Within r2SCAN meta-GGA, a sheet of Ge2S3Te (+1.6% biaxial strain in its plane) is found to have a work function of 5.49 eV.
InGa5B2N8 (space group R3m) was studied in r2SCAN meta-GGA, where its hole mass (harmonic mean over directions) equals 0.680 m_e.
Within optB88-vdW, Y6N5F (space group #12) (+2% biaxial strain in the (001) plane, other dimensions held) is found to have a theoretical band gap of 0.00 eV.
tetragonal scheelite BiVO4 (space group I41/a) was studied in WC (remark: doubtful: it includes the strain energy of another functional's geometry), where its energy of formation equals -2.01 eV/atom.
Within DFT-LDA, FeTlAl (space group #107) (remark: doubtful) is found to have an energy of formation of 0.20 eV/atom.
Within DFT (PBEsol), VNi6Ge6 (space group #191) is found to have a net moment of 0.14 μB/atom.
NaMnHf2F11 (space group C2/m) was studied in PBE+U, where its net moment equals 0.33 μB/atom.
Within HSE06 hybrid DFT, MgTi3Ru4 (space group R-3m) (+1% biaxial strain in the (0001) plane) is found to have a theoretical band gap of 0.00 eV.